Calculated properties

When the monoclinic RbVCl<sub>6</sub>(100) surface [C2/c] is calculated with r2SCAN+rVV10, the surface energy σ is 0.24 J/m^2.